## diffusion of oxygen along a Σ7 (321)[-111] symmetrical tilt grain boundary in face-centered cubic rhodium
RPBE results
remark: the same calculation in r2SCAN missed its lab check
ΔE_seg (reference: most stable solute site in bulk Rh, negative = segregation favored): -0.94 eV